With r²SCAN, we obtain for Sc7Ni2Te2 (Imm2) (+1.5% uniaxial strain along [100]) a lattice parameter a of 3.726 Å, a lattice parameter b of 14.29 Å, a c of 8.950 Å, a volumetric mass density of 4.790 g cm⁻³, a mean nearest-neighbour (NN) spacing of 2.721 Å and a shortest Ni–neighbor distance in the first coordination shell of 2.597 Å.